First-principles data

We ran PBEsol on YbNiGeH (space group P4/nmm) and found that its net magnetic moment μ is 0.0 μB/atom.
We ran DD-r2SCANH with spin-orbit coupling on KI2O5F (space group Cm, #8) and found that its calculated band gap Eg is 5.0 eV.
We ran r2SCAN+rVV10 on CsRa2LuS4 (cesium radium lutetium sulfide) (space group Cmmm, #65) and found that its net magnetic moment μ is 0.0 μB/atom.
We ran r2SCAN on Li2CdSe2 (lithium cadmium selenide) (space group R3m, #160) and found that its E_f is -1.1 eV atom⁻¹.
We ran r2SCAN+rVV10 on PbCu2SnTe3 (space group Pnma) and found that its average volume per atom is 29 Å3/atom.
When K2SnAs2O6 (space group R-3m, #166) is calculated with HSE06, the net magnetic moment μ is 0.0 μB/atom.
When La4NpS5 (lanthanum neptunium sulfide) (space group I4/m, #87) is calculated with LDA, the absorption length at 30.4 nm (TDDFT) is 32.2 nm, the absorption length at 58.4 nm (TDDFT) is 8.9 nm, the reflectance at a wavelength of 30.4 nm from time-dependent density functional theory is 1.15 %, the reflectance at a wavelength of 58.4 nm from time-dependent density functional theory is 6.5 % and the absorption length ratio L_abs(30.4 nm)/L_abs(58.4 nm) is 3.6.
When V14OsSb (vanadium osmium antimonide) (space group Pm-3m, #221) is calculated with PBEsol, the calculated band gap Eg is 0.0 eV.
When La2NI2Br (space group Ibam, #72) is calculated with r2SCAN, the average volume per atom is 31 Å3/atom.
We ran r2SCAN+rVV10 on NaCa3N (sodium calcium nitride) (space group P63/mmc, #194) and found that its E_f is -0.5 eV atom⁻¹.
We ran r2SCAN+rVV10, averaged at 300 K on LiCrS2 (lithium chromium sulfide) (space group I41/amd, #141) and found that its average effective mass of holes is 0.90 m_0.
When intermetallic Li2PtBi (space group F-43m, #216) is calculated with r2SCAN, the calculated band gap Eg is 0.0 eV.
When Zr2HgN (zirconium mercury nitride) (space group P63/mmc, #194) is calculated with r2SCAN, the electrical resistivity at 300 K is 21 μΩ cm.
When BiHg2BeF7 (bismuth mercury beryllium fluoride) (space group P1, #1) is calculated with HSE06, on the structure from r2SCAN, of the electrons alone, at long wavelengths, the refractive index n (HSE06) is 1.754 and the birefringence Δn calculated with HSE06 is 0.262.
We ran r2SCAN with independent particles and HSE06's gap, at 589 nm on Ag2TiO3 (space group C2/m) and found that its birefringence at 589 nm (if below the direct band gap) is 0.054 and its sub-direct-gap refractive index n(589 nm) is 2.59.
When Bi2OS2 (space group P4/nmm, #129) is calculated with r2SCAN+rVV10, the lowest optical phonon frequency at Γ is 25 cm⁻¹, the highest phonon frequency at Γ with the non-analytical term correction is 513 cm⁻¹ and the mean polar phonon frequency is 56 cm⁻¹.
When Ba2Pt (space group R-3m) is calculated with r2SCAN+rVV10, the D_calc is 5.86 g/cc, the energy relative to the most stable decomposition products is -19 meV per atom, the cohesion energy is 4.19 eV atom⁻¹ and the N(EF) is 0.44 per eV per atom.
When Rb2Mg(CO3)2 (space group R-3m, #166) is calculated with r2SCAN, the net magnetic moment μ is 0.0 μB/atom.
When Ra2P2Se6 (space group R-3m) is calculated with r2SCAN+rVV10, the D_calc is 5.64 g/cc, the energy relative to the most stable decomposition products is 23 meV per atom and the cohesion energy is 3.83 eV atom⁻¹.
When Li2ZnSi (space group P63/mmc) is calculated with r2SCAN, the D_calc is 2.86 g/cc, the energy relative to the most stable decomposition products is -45 meV per atom, the cohesion energy is 2.64 eV atom⁻¹ and the N(EF) is 0.08 per eV per atom.
When rock-salt NbC (space group Fm-3m, #225) is calculated with PBEsol, Reuss's bound at 300 K, the BR (300 K, PBEsol) is 310 GPa. Experimentally, NbC (Fm-3m) has a bulk modulus of 296 GPa.
We ran a learned potential, Reuss's bound at 300 K, on a structure that the potential relaxed and DFT didn't on intermetallic LiAuSn (space group Pnma, #62) and found that its Reuss bulk modulus at room temperature from a machine-learning interatomic potential is 58.6 GPa.
We ran HSE06 on Ba3MgTa2O9 (space group P-3m1) and found that its calculated band gap Eg is 4.9 eV.
We ran r2SCAN on RbInO2 (space group R-3m) and found that its average volume per atom is 16 Å3/atom.
When cubic ThTaN3 is calculated with r2SCAN, the incompressibility is 259 GPa.
When Rb2WO4 (rubidium tungsten oxide) (space group Fddd, #70) is calculated with r2SCAN, the D_calc is 4.53 g/cc, the energy relative to the most stable decomposition products is 12 meV per atom and the cohesion energy is 5.33 eV atom⁻¹.
When K2BiScO4 (space group C2/m) is calculated with r2SCAN, the average volume per atom is 15 Å3/atom.
When intermetallic CsNaHg4 (space group P6/mmm, #191) is calculated with r2SCAN, the net magnetic moment μ is 0.0 μB/atom.
When NaAs4O6Cl (space group C2/m, #12) is calculated with r2SCAN+rVV10 (remark: without LO-TO splitting), the highest phonon wavenumber at q = 0 (without LO–TO splitting) is 814 cm⁻¹.
When GaGeO2(PO4) (space group P1, #1) is calculated with the Wannier-Mott model (on r2SCAN's masses and permittivity), the Wannier-Mott exciton binding energy is 0.791 eV and the exciton Bohr radius (Wannier-Mott model) is 3.3 angstrom.
We ran r2SCAN on CoMoN2 (space group P-6m2) and found that its highest magnetic moment on any atom is 2.33 μB, its volume magnetization μ0M is 0.00 T and its absolute value of the spin polarization at EF is 0.0 %.
When Zr3Te2 (zirconium telluride) (space group I4/mmm, #139) is calculated with PBEsol, the logarithmic average phonon frequency ω_log is 12.1 meV and the λ⟨ω²⟩ is 62 meV².